DFT results

- Sn₂ZrS₆, 2D slab: DFT (PBEsol) computed E_g 0.86 eV
- HfZrO₄ (HZO) in P2₁, no. 4, biaxially strained by -3.6% in the (001) plane: DFT (PBEsol) lattice parameter a 4.919 Å, lattice parameter b 5.000 Å, c-axis length 5.454 Å, mass per unit volume 8.354 g/cc, average distance from each atom to its closest neighbor 2.025 Å, minimum distance from O to its nearest neighbors 1.982 Å
- D022-TiGa₃, [110] axis strained uniaxially by -3%: PW91 average DOS within approximately ±0.2 eV of the Fermi level 0.345 states/eV per atom, ⟨v_F⟩ 5.783 10⁵ m/s
- La₂Ru₃Fe₃Si₄ in P2/m, no. 10, [010] axis strained uniaxially by -1%: DFT (PBEsol) average DOS within approximately ±0.4 eV of the Fermi level 0.847 states/eV per atom, spin polarization near the Fermi level -41.92 %, largest local magnetic moment (spin contribution) 1.361 μ_B, uniaxial stress (tension positive) -1.601 GPa